Within r2SCAN+U shifted to the HSE06 gap, Tl2W3MoO12 (space group C2/m) is found to have a RI at 589 nm (58° from the c axis) of 2.47, a refractive index along the b axis at 589 nm of 2.55 and a principal refractive index at 589 nm (22° from a) of 2.92. Within r2SCAN+rVV10, RbCuMgTe2 (space group Cmme) is found to have a volume of 32 Å³ per atom. Within r2SCAN + SOC, Mg2Al2Te2S3 (space group P-3m1) is found to have an energy separation of the spin-split valence bands of 0.00 meV, a spin-splitting parameter α of the valence band of 0.00 eV Å, a spin splitting of the conduction band of 0.00 meV and a spin-splitting coefficient αCB of 0.00 eV Å. Within r2SCAN shifted to the HSE06 gap, Na2H4Te2O7 (space group P-1) is found to have a long-wavelength refractive index of 1.75, an ε_inf of 3.06, a 589 nm refractive index of 1.79, a long-wavelength Δn of 0.163, a birefringence at a wavelength of 589 nm of 0.185 and a constringence of 29. Sm(NH2SO3)3·H2O (space group P-1) was studied in r2SCAN+rVV10 shifted to the HSE06 gap, where its long-wavelength refractive index equals 1.61, its ε_inf equals 2.59, its 589 nm refractive index equals 1.62, its long-wavelength Δn equals 0.031, its birefringence at a wavelength of 589 nm equals 0.032 and its constringence equals 75. FeRuRhSi (space group F-43m) was studied in r2SCAN, where its ε″ (interband, 0.5 eV) equals 8.8, its ε″ (interband, 0.75 eV) equals 11, its ε″ (interband, 1 eV) equals 15, its ε″ (interband, 1.25 eV) equals 14, its ε″ (interband, 1.5 eV) equals 17 and its ε″ (interband, 2 eV) equals 24. Within r2SCAN+rVV10, BeSe (beryllium selenide) (space group P-3m1) is found to have an energy separation between the two highest valence bands of 0.00 eV. pyrite-type palladium disulfide was studied in r2SCAN, where its plasma frequency equals 4.70 eV, its vF,rms equals 5.02 ×10⁵ m/s and its ρ0 × λ equals 12.3 ×10⁻¹⁶ Ω m². Within r2SCAN, Ba2PtZn3Sn4 (space group P-4m2) is found to have a formation energy from the elements of -0.5 eV per atom. Within r2SCAN+rVV10 shifted to the HSE06 gap, Rb2TiI2Cl4 (space group I4/mmm) is found to have a calculated absorption onset relative to the band gap of 0.09 eV, a threshold energy for direct absorption of 10 per micrometer of 2.70 eV, a direct-transition absorption coefficient α(589 nm) of 0.00 per μm and a photovoltaic efficiency limit of a 0.5 μm film from direct optical transitions of 12.2 %. Within r2SCAN+rVV10, CaSn3Cl8 (space group R-3m) is found to have a me* in the ab plane of 0.59 m₀ and a c-axis electron effective mass of 5.1 m₀. Within r2SCAN, Mo2Ni6P3 (space group Pmmn) is found to have an ε″ (interband, 0.5 eV) of 85, an ε″ (interband, 0.75 eV) of 57, an ε″ (interband, 1 eV) of 48, an ε″ (interband, 1.25 eV) of 36, an ε″ (interband, 1.5 eV) of 29 and an ε″ (interband, 2 eV) of 23. OsGa3 (space group P42/mnm) was studied in r2SCAN, where its stiffness matrix element C11 equals 240 GPa, its stiffness matrix element C12 equals 97.2 GPa, its stiffness matrix element C13 equals 95.0 GPa, its stiffness matrix element C33 equals 182 GPa, its stiffness matrix element C44 equals 90.5 GPa and its stiffness matrix element C66 equals 95.6 GPa. Within r2SCAN, LiAcPt2Sn2 (space group P-3m1) is found to have a calculated fundamental gap including spin–orbit effects of 0.00 eV. ScRuGe (space group Pnma) was studied in r2SCAN, where its unscreened Drude plasma frequency ħω_p equals 3.19 eV, its smallest eigenvalue of the unscreened plasma frequency tensor equals 2.32 eV, its position of the lowest plasmon resonance equals 18.81 eV, its fraction of incident sunlight absorbed by an opaque specimen equals 48 %, its luminous transmittance of a 10 nm thick film equals 24 % and its spectral width of the hyperbolic regime equals 0.00 eV. Within r2SCAN, Sr4N2HI (space group R-3m) is found to have a volume of 23 Å³ per atom.